Calculated properties

PBE+D3(BJ) run on monoclinic SbNbS4 in No. 10 finished: average volume per atom = 21 A^3/atom
GGA-PBE run on Ti3NbAl2C2 in P3m1 finished: average volume per atom = 14 A^3/atom